1. (H2)_i in amorphous In–Ga–Zn–O (In:Ga:Zn = 1:1:2), vs. gas-phase H2, Fermi level set to the CB edge: HSE06 (relaxed in HSE06) (remark: a learned potential made the glass; not checked against measurements) standard deviation of the formation energy across sites next to voids where H2 remains intact (q = 0) 0.15 eV